{"compound": "CdZnW2O8", "space_group": "P2", "system": "+1.5% biaxial strain in the (100) plane", "method": "GGA-PBEsol", "unit cell dimension a [Å]": 4.763, "b lattice parameter [Å]": 5.930, "unit-cell edge length c [Å]": 5.080, "density [g/cc]": 7.796, "average distance from each atom to its closest neighbor [Å]": 1.899, "shortest O nearest-neighbour distance [Å]": 1.798}
{"compound": "Ge1 S4 Si1", "space_group": "I-4", "method": "LDA (VWN)", "m_e* [m₀]": 1.01}
{"compound": "FeMn2Ni", "space_group": "P4/mmm", "method": "MACE-MPA-0 (machine-learned potential)", "enthalpy of formation [eV/atom]": 0.03}
{"compound": "GaN (gallium nitride)", "system": "+3% biaxial (0001) strain at constant perpendicular cell length", "method": "HSE06@PBE", "computed band gap E_g [eV]": 2.69, "measured": "unstrained GaN (2H, P63mc): band gap 3.5 eV (2 K, gap at Gamma)"}